DFT results

According to PET-OMat-S (machine-learned potential), the (100) surface plane of SnCuAg2 (Pmn21) (9.2 Å slab) has an E_surf of 0.62 J m-2. According to LAK, MgHg2S3 (P3m1) (remark: doubtful: it includes the strain energy of another functional's geometry) has a formation enthalpy of -0.59 eV per atom.